Computed values

## GeSe with an amorphous structure, reaction Ge-Ge + HCl → Ge-Cl + H-Ge of one molecule with one Ge-Ge bond, at one 2.58 Å bond picked for a low transition state, with the attacked Ge bonded to 3 Se and 1 Ge, and the leaving Ge to 1 Se and 2 Ge at angles of 93° and 97° to the bond, with the molecule beside it, before it reacts
r²SCAN+rVV10 results
remark: a learned potential made the glass
partial charge of the attacked germanium from Bader analysis: 0.65 e
net atomic charge of the leaving Ge from Bader analysis: 0.43 e
partial charge (Bader) on the molecule's Cl: -0.49 e
atoms-in-molecules (AIM) net charge of the transferred hydrogen: 0.32 e

## amorphous GeS2, reaction Ge-S + NH3 → Ge-NH2 + H-S of one molecule with one Ge-S bond, at one 2.15 Å bond picked for a low transition state, with the attacked Ge bonded to 3 S, and the leaving S to 2 Ge at an angle of 105° to the bond, in the product
r²SCAN+rVV10 results
remark: a learned potential made the glass; other bonds change too
partial charge of the attacked germanium from Bader analysis: 1.60 e
net atomic charge of the leaving S from Bader analysis: -0.35 e
partial charge (Bader) on the molecule's N: -1.33 e
atoms-in-molecules (AIM) net charge of the transferred hydrogen: 0.02 e

## GeO$_{2}$ with an amorphous structure, reaction Ge-O + HBr → Ge-Br + H-O of one molecule with one Ge-O bond, at one 1.76 Å bond picked as typical, with the attacked Ge bonded to 4 O, and the leaving O to 2 Ge at an angle of 116° to the bond, with the molecule beside it, before it reacts
r²SCAN+rVV10 results
remark: a learned potential made the glass
partial charge of the attacked germanium from Bader analysis: 2.49 e
net atomic charge of the leaving O from Bader analysis: -1.23 e
partial charge (Bader) on the molecule's Br: -0.15 e
atoms-in-molecules (AIM) net charge of the transferred hydrogen: 0.18 e

## amorphous GeSe2, reaction Ge-Se + HF → Ge-F + H-Se of one molecule with one Ge-Se bond, at one 2.37 Å bond picked as typical, with the attacked Ge bonded to 4 Se, and the leaving Se to 2 Ge at an angle of 98° to the bond, in the product
r²SCAN+rVV10 results
remark: a learned potential made the glass
partial charge of the attacked germanium from Bader analysis: 1.36 e
net atomic charge of the leaving Se from Bader analysis: -0.11 e
partial charge (Bader) on the molecule's F: -0.73 e
atoms-in-molecules (AIM) net charge of the transferred hydrogen: -0.04 e